Task: estimate the r2SCAN result for barium tantalum niobium oxide (BaTaNbO6) (P3, No. 143).
Answer: ρ 5.98 g/cc, formation energy with respect to competing phases 16 meV per atom and cohesive energy 6.91 eV atom⁻¹